First-principles data

Hg6Se4TeS (Cm) by N12 → alloy formation enthalpy from the P3m1 parent compounds Hg3Se2Te and Hg3Se2S 0.844 meV atom⁻¹